Calculations on the (110) surface of CoNiB2 (Amm2) (6.2 Å film) with GGA-PBEsol yield a specific surface energy of 2.1 J/m2.